[optPBE-vdW] VNb [P4/nmm]: computed E_gap = 0.00 eV
[HSE06+D3] CuNCO [Cmcm]: computed E_gap = 3.21 eV